First-principles data

wurtzite BeO (P63mc), F on O's site next to F on O's site, charge 0 / r2SCAN meta-GGA (remark: such values missed their lab check, which had only other elements; functionals differ on Be's initial-state shifts) / defect-induced change in the 1s binding energy of one beryllium atom 1.4 Å from the center of the defect (initial-state model, relative to the perfect crystal) -0.19 eV / defect-induced change in the 1s binding energy of one beryllium atom 2.0 Å from the center of the defect (initial-state model, relative to the perfect crystal) 0.90 eV / defect-induced change in the 1s binding energy of one beryllium atom 2.1 Å from the center of the defect (initial-state model, relative to the perfect crystal) 0.66 eV / beryllium 1s initial-state core-level shift (CLS) in binding energy with respect to the pristine crystal, for the one atom with the lower value among 2 inequivalent types 2.2 Å from the center of the defect 0.22 eV / initial-state Be 1s core-level binding energy shift relative to the pristine crystal for an atom 2.2 Å from the defect center (higher value of 2 inequivalent site types at that distance) 0.51 eV / defect-induced change in the 1s binding energy of one beryllium atom 2.9 Å from the center of the defect (initial-state model, relative to the perfect crystal) 0.30 eV